Computed values

oxygen interstitial in an asymmetric Σ27 CSL boundary of fcc iridium, misorientation angle 35.4°, boundary planes (1 -4 1)/(-11 -4 5), site ranked 40 of 123 from the most stable by a learned potential, 1.06 solute atoms per nm² | RPBE (remark: not checked against measurements; the solute changed the boundary's structure) | segregation energy from its most stable site in bulk Ir (negative if bound): -1.06 eV